crystal & system & functional & remark & result \\
\hline
slab of Si(111) whose top-layer atoms are each capped with one H & etch step (*Si)GeHF2 + HCl(g) → *SiH + GeHClF2(g) (HCl breaking the last Ge-Si back bond), simulation box with 1.15 nm² in-plane area & RPBE//r2SCAN+rVV10 & not checked against measurements & reactant adsorption energy (negative if bound) -0.03 eV; reaction energy ΔEr (free reactants → free products) -0.36 eV; reaction energy ΔEr (free reactants to adsorbed products, desorption excluded) -0.22 eV; E_des of the gaseous product -0.15 eV \\
α-cristobalite SiO2(101) with 4.9 single silanols per nm² & etch step (*O)3Ti(OH) + HF(g) → (*O)3TiF + H2O(g) (HF replacing OH; Ti in place of the reacting Si atom), 1.63 nm² cell & HSE06-D3(BJ)//r2SCAN+rVV10 with a ωB97M-V cluster correction & not checked against measurements; a lower adsorbed state, with the proton already passed, may exist & reactant adsorption energy (negative if bound) -0.57 eV \\